Computed values

According to HISS, a (110) slab of tetragonal Ba5AuAg4 (P4/mmm, #123) (5.6 Å thin film) (remark: doubtful: it includes the strain energy of another functional's geometry) has a surface energy of 0.4 J/m².
According to MACE-MPA-0+D3(BJ) (machine-learned potential), a (001) slab of monoclinic PdAgO2 (P2/m, #10) (14.0 Å thin film) has a surface energy of 0.9 J/m².
According to r2SCAN, the (010) surface of CaMg5Pt6 (Cmmm) (12.7 Å film) has a surface energy of 1.6 J/m².
At the HSE06 level, the (001) surface of RbSb (P212121) (6.4 Å film) shows a surface energy of 0.1 J/m².
According to optB88-vdW, a (11-20) slab of rhombohedral PtAuAg2 (R-3m, #166) (4.2 Å thin film) (remark: doubtful: it includes the strain energy of another functional's geometry) has a surface energy of 1.6 J/m².
According to HISS, a (11-20) slab of hexagonal BaPdAs (P-6m2, #187) (6.5 Å thin film) (remark: doubtful: it includes the strain energy of another functional's geometry) has a surface energy of 0.8 J/m².
At the TM level, a (100) slab of tetragonal TiSiO4 (P-421m, #113) (8.7 Å thin film) (remark: doubtful: it includes the strain energy of another functional's geometry) shows a surface energy of 1.1 J/m².
At the HSE06 level, a (100) slab of tetragonal VW8 (I4/mmm, #139) (4.7 Å thin film) (remark: doubtful: it includes the strain energy of another functional's geometry) shows a surface energy of 4.4 J/m².
According to N12, a (110) slab of orthorhombic CdSnHg2Se4 (Pmn21, #31) (11.4 Å thin film) (remark: doubtful: it includes the strain energy of another functional's geometry) has a surface energy of 0.0 J/m².
According to r2SCAN, the (11-20) surface of SnZrBr6 (R-3) (6.8 Å film) has a surface energy of 0.1 J/m².
At the WC level, a (101) slab of tetragonal KTlCl4 (I41/a, #88) (12.6 Å thin film) shows a surface energy of 0.1 J/m².
According to mBEEF, a (001) slab of orthorhombic HfPtGe (Pnma, #62) (15.3 Å thin film) (remark: doubtful: it includes the strain energy of another functional's geometry) has a surface energy of 2.2 J/m².
At the PBEsol level, a (100) slab of orthorhombic NbCo5 (Cmmm, #65) (7.1 Å thin film) shows a surface energy of 3.0 J/m².
At the PBEsol level, a (10-10) slab of hexagonal La3AgAl3Ge2 (P-62m, #189) (6.3 Å thin film) shows a surface energy of 1.1 J/m².
According to HISS, a (010) slab of monoclinic Ti4CoAl3 (Cm, #8) (6.0 Å thin film) (remark: doubtful: it includes the strain energy of another functional's geometry) has a surface energy of 2.0 J/m².
At the r2SCAN level, a (11-20) slab of rhombohedral Ba2RhNi (R3m, #160) (4.2 Å thin film) shows a surface energy of 0.6 J/m².